Simulation summary

Task: estimate the harmonic transition-state theory on RPBE//rev-vdW-DF2 result for the reaction CFO* → CO* + F* on Rh(211) (remark: the saddle is mainly another motion than the bond's breaking).
Answer: log₁₀ of the forward rate constant kf (s⁻¹) at 200 °C 10.3, log₁₀ of the forward rate constant kf (s⁻¹) at 300 °C 10.8, log₁₀ of the forward rate constant kf (s⁻¹) at 400 °C 11.2 and log₁₀(k_−1/s⁻¹), reverse step, per site with θ = 1 for each reacting adsorbate, T = 300 °C -0.1

Task: estimate the DFT-r2SCAN result for AuPb3 in I-42m (r2SCAN structure).
Answer: ⟨vF⟩ 6.37 ×10⁵ m/s

Q: What does DFT-r2SCAN give for the B(Ga)–Zn(Ga) center in hexagonal GaN (charge -1, C1 symmetry, local vibrational mode: the 7th highest of 8, in a phonon gap)?
A: The kinetic energy distribution (KED) fraction for the B atom in the defect is 0.23, the mode kinetic energy fraction on N at 1.70 Å from the defect's B is 0.18, the mode kinetic energy fraction on N at 1.68 Å from the defect's B is 0.14, the mode kinetic energy fraction on N at 1.67 Å from the defect's B is 0.13, the mode kinetic energy fraction on N at 1.60 Å from the defect's B is 0.11 and the tilt of the defect B atom's oscillation direction away from the c-axis is 22 deg.

Task: estimate the r2SCAN-D4/SMD//B3LYP-D4 result for the aqueous cleavage of the Si-O bond of Si(OH)3-OH by HF with acetic acid (3 more waters included explicitly, 1 mol dm⁻³ etchant with its components already associated, proceeds associatively) (remark: this method missed its lab check).
Answer: reactant-complex free energy at 25 °C, referenced to the free reactants 10.4 kJ/mol, ΔG‡(TS1) vs. separated reactants (Si–F formation, 25 °C) 39.1 kJ/mol, ΔG of the first intermediate (adduct) vs. separated reactants at 25 °C 22.5 kJ/mol, Gibbs free energy change from the separated reactants to the second intermediate, an adduct, at 25 °C 11.8 kJ/mol, ΔG(INT3, adduct) vs. separated reactants at 25 °C 11.6 kJ/mol and free energy of the third transition state (Si-O bond breaking) with respect to the isolated reactants at 25 °C 20.9 kJ/mol

Q: What does RPBE//rev-vdW-DF2 give for the I-elimination step SiIN(C(CH₃)(NCH₃))(CH₃)(ad) → SiN(C(CH₃)(NCH₃))(CH₃)(ad) + I(ad) on the Co/Si termination of CoSi(100) (remark: an adsorbate has partly split; close to its periodic image, so may depend on the cell's size; the top lies below the separated reactants or products)?
A: The activation barrier relative to the adsorbed reactant is 0.05 eV.

Q: What does PBEsol + non-self-consistent spin-orbit coupling on rescaled r2SCAN geometries give for a free-standing 0.42 nm thick (110) film of RuAl in Pm-3m (2 atomic layers, 300 K, current along [1-10]) (remark: not checked against measurements)?
A: The conductance per unit width in the ballistic limit is 5.90 G₀/nm, the Sharvin conductance per unit area is 1.09 ×10¹⁵ S/m², the Sharvin conductance per unit area relative to the bulk value is 0.812 and the conductivity normalised by its bulk value at the same constant τ is 0.663.

Task: estimate the HSE06 on r2SCAN geometries result for an O atom (bonded to 1 In and 3 Zn; 2.77 Å from the defect) at interstitial H (charge -1; as a hydroxyl; nearest metals Zn at 2.4 Å, Zn at 2.5 Å, In at 2.7 Å, Zn at 2.9 Å and Zn at 3.3 Å) in amorphous 5:1:6 indium-gallium-zinc oxide (remark: such values missed their lab check; a learned potential made the glass; it may ionize in a larger cell; metals trap two of the electrons, and in HSE06 such forms are almost never as stable as charge +1).
Answer: oxygen-17 quadrupolar coupling C_Q 1.54 MHz

Q: What does DLPNO-CCSD(T)/CBS//B3LYP-D4 plus ωB97M-V/SMD solvation give for the aqueous cleavage of the Si-H bond of Si(SiH3)(NH2)(OH)-H (a cluster model of silicon with nitrogen) by water (3 further explicit waters, in pure water, associative path) (remark: this method missed its lab check; the change with temperature is unreliable; probably overstates the barrier, as another protonated group would leave first)?
A: The log10(k_Eyring/s⁻¹) per bond at 80 °C in pure water is -2.1 and the log10(k_Eyring/s⁻¹) per bond at 160 °C in pure water is -0.9.

Task: estimate the LAK on r2SCAN geometries result for a Ga atom (bonded to 5 O; 3.74 Å from the defect) at interstitial H (charge -1; as a hydroxyl; nearest metals Zn at 2.5 Å, Ga at 2.5 Å, In at 2.7 Å, In at 2.8 Å and Ga at 3.0 Å) in amorphous 3:2:1 indium-gallium-zinc oxide (remark: such values missed their lab check; a learned potential made the glass; metals trap two of the electrons, and in HSE06 such forms are almost never as stable as charge +1).
Answer: ⁷¹Ga quadrupole coupling constant (C_Q) -12.8 MHz

Task: estimate the r2SCAN ΔSCF on r2SCAN+rVV10 geometries result for an N atom (in C12H31MoN4; bonded to C and Mo) of the adsorbed product of the step O-H* + Mo(NtBu)2(NMe2)2 → O-Mo(NtBu)(NHtBu)(NMe2)2* on low-cristobalite SiO₂ (101) facet terminated by single silanols at 4.9/nm² (surface concentration Γ = 0.61 nm⁻²) (remark: not checked against measurements; the product may have lower forms).
Answer: core-level N 1s binding-energy shift (relative to N bonded to C and Mo in gaseous Mo(NtBu)2(NMe2)2) 1.27 eV, initial-state part of the N 1s shift (relative to N bonded to C and Mo in gaseous Mo(NtBu)2(NMe2)2) 1.88 eV and final-state (screening) part of the N 1s shift (relative to N bonded to C and Mo in gaseous Mo(NtBu)2(NMe2)2) -0.61 eV

Q: What does rev-vdW-DF2 give for the reaction Ti(CH3CH(CH3)O)(CH3C(CH3)O)* → Ti(CH3CH(CH3)O)* + CH3C(CH3)O* on Si-terminated C49-TiSi2(021) (axes a < c < b) (remark: this method puts whole depositions too far uphill; the surface itself rearranges)?
A: The ΔEr (each adsorbed species calculated separately) is 0.57 eV.

Task: estimate the rev-vdW-DF2 result for the CH₃O adlayer on the Si-terminated (101̄1) surface of hexagonal MoSi₂ (simulation cell of 1.07 nm² in the surface plane) (remark: not checked against measurements; the surface itself rearranges).
Answer: ΔEf per adsorbate at θ = 5.6 nm⁻² (ref. CH₄(g), H₂O(g), H₂(g)) -0.03 eV, ΔEf per adsorbate at θ = 6.6 nm⁻² (ref. CH₄(g), H₂O(g), H₂(g)) 0.04 eV and ΔEf per adsorbate at θ = 8.4 nm⁻² (ref. CH₄(g), H₂O(g), H₂(g)) 0.13 eV